First-principles data

optB88-vdW gives NaLuO2 (space group I4_1/amd, no. 141) a cell volume per atom of 13.0 Å³ per atom. DFT (PBEsol) gives PtCo2Al6 (space group Immm, no. 71) a density of states within about 0.2 eV of the Fermi energy of 0.595 states/eV per atom.